Calculated properties

crystal & space group & case & theory & result \\
\hline
CuNiTiZn & F$\bar{4}$3m & - & PBEsol & calculated band gap E$_{g}$ 0.00 eV \\
Co$_{2}$GeMn & Fm$\bar{3}$m & biaxially strained by -3% in the (001) plane & r2SCAN & calculated density 9.097 g/cm³; ⟨d$_{NN}$⟩ 2.444 angstrom; shortest bond length from Co to its first coordination sphere 2.444 angstrom; maximum first-shell bond length around cobalt 2.444 angstrom; perpendicular strain ε$_{⊥}$ along the (001) normal 3.647 % \\